First-principles data

B3LYP-D4/C-PCM run on intermediate 1 in the scission of the Ga-As bond of GaAs (cluster model Ga(OH)2(H2O)-AsH2) by HF in an aqueous medium, no further explicit waters, etchant at 1 mol/L, a path on which the metal first binds the new group; at this point: with the bond whole and a new group other than water on the metal finished: Ga-As distance (bond to the leaving group) = 2.419 Å, Ga-F distance (new bond) = 1.842 Å, angle between the new bond and the bond to the leaving group = 117 degrees